DFT results

Q: What does DFT-PBEsol give for a neutral interstitial O atom in Si (pure-element reservoirs, 32-atom supercell) (remark: doubtful: it includes the strain energy of another functional's geometry)?
A: The defect formation energy is -2.7 eV.

Q: What does DFT-PBEsol give for a neutral interstitial O atom in As4 In5 Sb1 (Cm, no. 8) (pure-element reservoirs, 30-atom supercell)?
A: The defect formation energy is -1.0 eV.

Q: What does DFT-PBE give for a neutral As vacancy (site 3 of 4) in Al1 As4 Ga4 P1 (P1, no. 1) (pure-element reservoirs, 30-atom supercell) (remark: doubtful)?
A: The defect formation energy is 2.9 eV.

Q: What does PET-OMat-S (machine-learned potential) give for a neutral Hf vacancy (site 2 of 3) in C1 Hf3 N3 Zr1 (R3m, no. 160) (pure-element reservoirs, 32-atom supercell)?
A: The defect formation energy is 2.3 eV.

Task: estimate the PBE+D4 result for neutral Br on the Cl site (site 1 of 3) in Br1 Cl5 Na6 (C2/m, no. 12) (pure-element reservoirs, 36-atom supercell) (remark: doubtful: it includes the strain energy of another functional's geometry).
Answer: defect formation energy 0.4 eV

Task: estimate the SevenNet-l3i5 (machine-learned potential) result for neutral Rh on the Pt site in Pt1 Rh1 (R-3m, no. 166) (32-atom host supercell, Rh-rich regime).
Answer: defect formation energy -0.1 eV

Task: estimate the MACE-MPA-0 (machine-learned potential) result for a neutral N vacancy in Ge3 N4 (I-43d, no. 220) (28-atom host supercell, N-rich regime).
Answer: defect formation energy 1.6 eV

Task: estimate the DFT-r2SCAN result for a neutral O vacancy (site 3 of 4) in SnGeSi2O8 (C2) (24-atom cell, from the pure elements).
Answer: defect formation energy 4.2 eV

Q: What does DFT-PBE give for a neutral Si vacancy (site 3 of 5) in C1 Ge2 Si5 (Pm, no. 6) (pure-element reservoirs, 32-atom supercell)?
A: The defect formation energy is 1.6 eV.

Q: What does DFT-PBEsol give for a neutral Si vacancy in β-Si3N4 (28-atom host supercell, Si-rich regime)?
A: The defect formation energy is 11.9 eV.

Task: estimate the DFT-r2SCAN result for a neutral Ti vacancy in C1 Hf2 N2 Ti1 (P3m1, no. 156) (pure-element reservoirs, 24-atom supercell).
Answer: defect formation energy 4.4 eV

Q: What does PET-OMat-S+D3(BJ) (machine-learned potential) give for neutral Sb on the Bi site in Al3 Bi1 Ga1 Sb3 (Pmm2, no. 25) (pure-element reservoirs, 32-atom supercell)?
A: The defect formation energy is -0.5 eV.

Q: What does RPBE give for a neutral Sn vacancy (site 4 of 4) in Pb2 S3 Se3 Sn4 (Pm, no. 6) (pure-element reservoirs, 24-atom supercell) (remark: doubtful: it includes the strain energy of another functional's geometry)?
A: The defect formation energy is 1.0 eV.

Q: What does MACE-MPA-0 (machine-learned potential) give for a neutral Se vacancy (next to 2 Ga and 4 In) in Ga1 In1 Se2 (P4/mmm, no. 123) (pure-element reservoirs, 32-atom supercell)?
A: The defect formation energy is 1.3 eV.

Q: What does rVV10 give for a neutral S vacancy (site 3 of 4) in Mo1 S1 Te1 (P3m1, no. 156) (pure-element reservoirs, 36-atom supercell)?
A: The defect formation energy is 3.2 eV.

Q: What does DFT-r2SCAN give for neutral P on the As site (next to 1 Al and 3 Ga) in Al4 As2 Ga1 P3 (Cm, no. 8) (pure-element reservoirs, 30-atom supercell) (remark: doubtful: it includes the strain energy of another functional's geometry)?
A: The defect formation energy is -0.2 eV.

Task: estimate the PBE+D3(BJ) result for a neutral P vacancy in As1 Ga1 In1 P1 (R3m, no. 160) (pure-element reservoirs, 28-atom supercell) (remark: doubtful: it includes the strain energy of another functional's geometry).
Answer: defect formation energy 2.6 eV

Task: estimate the DFT-PBE result for a neutral Mo vacancy in Mo1 Se2 Te2 W1 (P3m1, no. 156) (pure-element reservoirs, 24-atom supercell) (remark: doubtful: it includes the strain energy of another functional's geometry).
Answer: defect formation energy 3.5 eV

Task: estimate the PET-MAD-S 1.6 (machine-learned potential) result for a neutral C vacancy (site 1 of 8) in C8 Nb1 Si4 Ta3 (P3m1, no. 156) (pure-element reservoirs, 48-atom supercell).
Answer: defect formation energy 1.3 eV

Task: estimate the SevenNet-0 (machine-learned potential) result for neutral Zn on the Te site in wurtzite ZnTe (36-atom host supercell, Te-rich regime).
Answer: defect formation energy 3.0 eV

Q: What does DFT-PBE give for a neutral Ti vacancy in γ-TiCu (32-atom host supercell, Ti-rich regime)?
A: The defect formation energy is 2.8 eV.

Q: What does MACE-MPA-0 (machine-learned potential) give for a neutral Cd-on-Mg antisite (site 1 of 2) in Mg2CdZn3O6 (P3m1) (36-atom cell, from the pure elements)?
A: The defect formation energy is 3.3 eV.

Q: What does MACE-MPA-0 (machine-learned potential) give for a neutral Zr vacancy (next to 4 C and 2 N) in C1 N1 Zr2 (P4/mmm, no. 123) (pure-element reservoirs, 32-atom supercell)?
A: The defect formation energy is 6.2 eV.

Task: estimate the PBE+D3 result for a neutral Se vacancy in Ga4 S3 Se1 (Imm2, no. 44) (pure-element reservoirs, 32-atom supercell) (remark: doubtful: it includes the strain energy of another functional's geometry).
Answer: defect formation energy 2.6 eV

Q: What does DFT-PBE give for neutral Li on the Ta site in ferroelectric LiTaO3 (R3c, no. 161) (pure-element reservoirs, 40-atom supercell) (remark: doubtful: it includes the strain energy of another functional's geometry)?
A: The defect formation energy is 13.8 eV.

Q: What does DFT-PBE give for a neutral Ga self-interstitial in Al1 Ga1 Ge2 Li2 (R3m, no. 160) (pure-element reservoirs, 24-atom supercell) (remark: doubtful)?
A: The defect formation energy is 1.4 eV.

Task: estimate the DFT-PBEsol result for a neutral Ti vacancy (site 1 of 2) in Ba1 O6 Sr1 Ti2 (Cm, no. 8) (pure-element reservoirs, 30-atom supercell) (remark: doubtful: it includes the strain energy of another functional's geometry).
Answer: defect formation energy 15.1 eV

Q: What does DFT-PBE give for a neutral Zn vacancy (site 4 of 5) in MgZn5O6 (Cm) (24-atom cell, from the pure elements)?
A: The defect formation energy is 5.4 eV.

Q: What does SevenNet-0 (machine-learned potential) give for a neutral Mo vacancy in Mo1 N4 Nb1 Zr2 (Pmm2, no. 25) (pure-element reservoirs, 32-atom supercell)?
A: The defect formation energy is 0.2 eV.

Q: What does SevenNet-0 (machine-learned potential) give for neutral Zn on the Ni site in Cu2 Ni1 Zn1 (P4/mmm, no. 123) (pure-element reservoirs, 32-atom supercell)?
A: The defect formation energy is 0.1 eV.

Q: What does DFT (LDA) give for a neutral Ga vacancy (next to 1 As and 3 Sb) in As1 Ga2 Sb1 (P3m1, no. 156) (pure-element reservoirs, 36-atom supercell) (remark: doubtful: it includes the strain energy of another functional's geometry)?
A: The defect formation energy is 2.2 eV.

Task: estimate the PET-OMat-S (machine-learned potential) result for neutral Zr on the Hf site in Hf1 O4 Zr1 (P21, no. 4) (pure-element reservoirs, 24-atom supercell).
Answer: defect formation energy 0.3 eV